DFT (PBEsol) predicts that CsKNaYCl6 in F-43m (remark: doubtful) has a hole effective mass m_h* harmonically averaged over directions of 1.735 m_e.
HSE12s gives Ca3Ta2O3Se4 in P6_3, hexagonal (at the lattice parameters of Ca3Ta2O3S4) (remark: doubtful: the average over energy may be far from the value at the Fermi level itself, and can even change the other way) an electronic density of states near the Fermi level (within about 0.4 eV) of 0.218 states/eV per atom.
HSE06+D3(BJ) gives C14H12O8S4 in P-1, triclinic (under uniaxial strain of +3.6% in the [100] direction, other dimensions fixed) a calculated energy gap of 1.72 eV.
LDA (VWN) gives RhCo7 in Fm-3m a magnetization M of 1.45 Bohr magnetons per atom.